ωB97M-V//r2SCAN+rVV10 gives the etch reaction MnCl2(s) + 2 CNCH3(g) → MnCl2(CNCH3)2(g) of bulk MnCl2 crystal (R-3m) (remark: only r2SCAN+rVV10 has a lab check's verdict) an energy of the overall reaction per atom removed of 0.81 eV.